Ba$_5$OSe$_4$ [I4/mmm] by SevenNet-l3i5 (machine-learned potential) (remark: without LO-TO splitting) → maximum zone-center phonon frequency (no LO-TO splitting) 252 1/cm
AlBN2 [P-6m2], at 4.5 GPa by PET-MAD-S 1.6+D3(BJ) (machine-learned potential) (remark: without LO-TO splitting) → maximum zone-center phonon frequency (no LO-TO splitting) 1275 1/cm
intermetallic LuPd$_3$ [Pm$\bar{3}$m] by DFT-PBEsol (remark: without LO-TO splitting) → maximum zone-center phonon frequency (no LO-TO splitting) 184 1/cm
ordered Ge$_{0.75}$Si$_{0.25}$ [C2/m], +0.8% (100) biaxial strain by Tersoff (force field) (remark: without LO-TO splitting) → maximum zone-center phonon frequency (no LO-TO splitting) 475 1/cm
HgSSeZn [R3m] by Stillinger-Weber (force field) (remark: without LO-TO splitting) → maximum zone-center phonon frequency (no LO-TO splitting) 425 1/cm
LaZn [Pm-3m] by DFT-PBEsol (remark: without LO-TO splitting) → maximum zone-center phonon frequency (no LO-TO splitting) 124 1/cm
Sn2S2SeTe [P3m1] by r2SCAN+rVV10 (remark: without LO-TO splitting) → maximum zone-center phonon frequency (no LO-TO splitting) 310 1/cm
As$_2$Ga$_3$Sb [P3m1] by DFT-PBE (remark: without LO-TO splitting) → maximum zone-center phonon frequency (no LO-TO splitting) 251 1/cm
ordered Ge$_{0.2}$Si$_{0.8}$C [R3m] by PET-MAD-S 1.6 (machine-learned potential) (remark: without LO-TO splitting) → maximum zone-center phonon frequency (no LO-TO splitting) 906 1/cm
LaY2AlO6 [Pmn21] by MACE-MPA-0 (machine-learned potential) (remark: without LO-TO splitting) → maximum zone-center phonon frequency (no LO-TO splitting) 637 1/cm
magnesium cadmium zinc sulfide MgCd$_2$ZnS$_4$ [R3m] by DFT-PBEsol (remark: without LO-TO splitting) → maximum zone-center phonon frequency (no LO-TO splitting) 373 1/cm
lithium silver hydride LiAgH$_2$ [Pmn2$_1$] by DFT-PBEsol (remark: without LO-TO splitting) → maximum zone-center phonon frequency (no LO-TO splitting) 1304 1/cm
ordered ZnS$_{0.5}$Te$_{0.5}$ [P3m1], -1.5% (11$\bar{2}$0) biaxial strain by DFT-PBEsol (remark: without LO-TO splitting) → maximum zone-center phonon frequency (no LO-TO splitting) 308 1/cm
Mo$_2$S$_5$Se$_3$W$_2$ [P3m1], +3.6% (0001) biaxial strain, out-of-plane dimension fixed by GFN1-xTB (tight binding) (remark: doubtful: it relaxed to a cell whose proportions differ from the given one's by over 8%; without LO-TO splitting) → maximum zone-center phonon frequency (no LO-TO splitting) 412 1/cm
B$_2$LaScTe$_6$ [R$\bar{3}$] by MACE-MPA-0 (machine-learned potential) (remark: doubtful: it relaxed to a cell whose proportions differ from the given one's by over 8%; without LO-TO splitting) → maximum zone-center phonon frequency (no LO-TO splitting) 533 1/cm
AgCuO [Cmme], at 5 GPa by DFT-PBEsol (remark: without LO-TO splitting) → maximum zone-center phonon frequency (no LO-TO splitting) 666 1/cm